{"formula": "amorphous InZnO_x (In/Zn = 5/1)", "case": "O atom (bonded to 4 In; 3.46 Å from the defect) at an O vacancy holding two H (charge +2; as one H on metal and a hydroxyl; the missing O was bonded to 2 In and 1 Zn; nearest metals Zn at 1.8 Å, In at 2.2 Å, In at 2.5 Å, In at 3.4 Å and In at 3.4 Å)", "xc": "DFT (r2SCAN)", "remark": "such values missed their lab check; a learned potential made the glass", "¹⁷O C_Q [MHz]": -1.61, "quadrupolar asymmetry parameter ηQ": 0.70}
{"formula": "B1 MgO", "case": "N_{O}-N_{O} associate, charge +2, spin 1, about D2h symmetry, nucleus: O with 6 Mg at 1.91 to 2.17 Å, 3.17 Å from the atom with the most spin, mean of 4 alike", "xc": "hybrid DFT (HSE06)", "isotropic ¹⁷O hyperfine constant A_iso [MHz]": -1.23, "¹⁷O anisotropic HFCC A_aniso (A∥ = A_iso + 2A_aniso) [MHz]": -0.80, "¹⁷O nuclear quadrupole coupling e²Qq/h [MHz]": -0.61, "electric field gradient asymmetry parameter": 0.55, "∫(ρ↑ − ρ↓) dV over the atom's Voronoi cell [electrons]": 0.008, "PAW-sphere p spin population of the atom [electrons]": 0.006}
{"formula": "amorphous InZnO_x (In/Zn = 2/1)", "case": "In atom (bonded to 5 O; 2.85 Å from the defect) at interstitial H (charge +1; as a hydroxyl; nearest metals Zn at 2.5 Å, In at 2.6 Å, In at 2.6 Å, Zn at 2.7 Å and In at 2.8 Å)", "xc": "HSE06 on r2SCAN geometries", "remark": "such values missed their lab check, which had only other elements; a learned potential made the glass", "¹¹⁵In C_Q [MHz]": 80}
{"formula": "amorphous In-Ga-Zn-O (In:Ga:Zn = 3:1:2)", "case": "O atom (bonded to 1 In, 1 Ga and 1 Zn; 3.44 Å from the defect) at an O vacancy with one H 4.0 Å away (charge -1; as H on metal; the missing O was bonded to 2 In and 2 Zn; the metals nearest to the vacant site are In at 1.3 Å, In at 1.7 Å, In at 2.8 Å, Zn at 3.8 Å and Ga at 3.8 Å)", "xc": "HSE06 on r2SCAN geometries", "remark": "such values missed their lab check; a learned potential made the glass; metals trap two of the electrons, and in HSE06 such forms are almost never as stable as charge +1", "¹⁷O C_Q [MHz]": 6.10}
{"formula": "tetragonal Ru2Al3", "sg": "I4/mmm", "case": "interstitial sulfur diffusion, fastest direction, in the (001) plane, at 1 bar S2, assuming a dilute solution and no compound formation", "xc": "r2SCAN+rVV10 + harmonic transition-state theory on rescaled r2SCAN geometries and vibrations", "remark": "not checked against measurements", "log₁₀[Φ/(atoms m⁻¹ s⁻¹)] at 100 °C": -36.0, "log₁₀[Φ/(atoms m⁻¹ s⁻¹)] at 400 °C": -12.5, "log₁₀[Φ/(atoms m⁻¹ s⁻¹)] at 800 °C": -1.5}
{"formula": "reaction Ru(EtCp)* → Ru* + (EtCp)* on Al/Ru-terminated RuAl(110)", "xc": "RPBE//rev-vdW-DF2", "remark": "DFT didn't follow the whole path", "Ea from the adsorbed reactant [eV]": 2.05}
{"formula": "gas-phase dissociative ionization e⁻ + Zr(OMe)4(SMe2) → Zr(OMe)3(SMe2) + OCH3⁺ (rearranged) + 2 e⁻", "xc": "r2SCAN-D4//ωB97X-D3(BJ)", "remark": "not checked against measurements", "thermochemical reaction threshold ΔE(0 K) [eV]": 12.02}
{"formula": "CCHCCCHCHCC* → CHCCCHCHCC* + C* on Rh(100)", "xc": "harmonic transition-state theory on optB88-vdW//rev-vdW-DF2", "remark": "the same calculation in rev-vdW-DF2 missed its lab check on barriers; close to its periodic image, so may depend on the cell's size", "base-10 logarithm of the forward reaction rate constant in s⁻¹ at 200 °C": 0.9, "base-10 logarithm of the forward reaction rate constant in s⁻¹ at 300 °C": 2.9, "base-10 logarithm of the forward reaction rate constant in s⁻¹ at 400 °C": 4.4, "log10 of the backward rate constant in site⁻¹ s⁻¹ at 300 °C and unit coverages": -1.5}